Simulation summary

compound, symmetry, case, method, remark, ΔE_sub [eV]
Ga2AlBAs4, "Cm, monoclinic", "C_{As} center (site 1 of 4), 1/36 substitution", DFT (PBEsol), doubtful, 1.45
epsilon-Fe5Al8, -, "Co_{Al} center (11-fold site), 1/16 substitution", SevenNet-l3i5 (machine-learned potential), -, 0.14
CaLaAuZn, F-43m, "Cu substituting for Au, 1 in 8", r2SCAN meta-GGA, -, 1.57
Sc5As2Se2, "Cmce, orthorhombic", "vanadium incorporated on the Sc sublattice (next to 4 As and 2 Se), 1/20 substitution", r2SCAN+SOC, doubtful: it includes the strain energy of another functional's geometry, 1.35
BaMg6Al2, P4/mmm, "Sn substituting for Mg (12-fold site), 1 in 48", r2SCAN meta-GGA, -, -0.57
Si2N2O, Cmc21, "Au substituting for Si, 1 in 16", HSE06 hybrid DFT, -, 11.01
PtAg3, "Pm-3m, cubic", "Bi_{Pt} center, 1/8 substitution", r2SCAN meta-GGA, -, 0.40
CsSbF4 (cesium tetrafluoroantimonate(III)), "C2, monoclinic", "Cl_{F} center (1-fold site), 1/16 substitution", r2SCAN meta-GGA, -, 2.04
Sr2CuO3 (distrontium cuprate), "Immm, orthorhombic", "Se_{O} center (next to 2 Cu), 1/15 substitution", BEEF-vdW, doubtful: it includes the strain energy of another functional's geometry, 3.70
LiF2H, R-3m, "S substituting for F, 1 in 16", DFT (PBEsol), -, 6.42
corundum-type titanium(III) oxide, "R-3c, rhombohedral", "vanadium incorporated on the Ti sublattice, 1/16 substitution", r2SCAN meta-GGA, -, 0.96
Zr3Zn3N, "Fd-3m, cubic", "Au_{Zn} center (12-fold site), 1/12 substitution", OFR2, doubtful: it includes the strain energy of another functional's geometry, -0.46
CdSnO3 (cadmium metastannate), "Pnma, orthorhombic", "Ge_{Sn} center, 1/8 substitution", r2SCAN meta-GGA, -, 0.59
Co3NiSi8, "P4/mmm, tetragonal", "As_{Si} center (next to 2 Co and 2 Ni), 1/32 substitution", DFT (PBEsol), -, 0.95
ThPdPb, F-43m, "Ir substituting for Pd, 1 in 8", DFT (PBEsol), -, 0.56
AgIn5S4Se4, "P-42m, tetragonal", "P_{Se} center, 1/8 substitution", HSE06 hybrid DFT, doubtful: it includes the strain energy of another functional's geometry, 2.04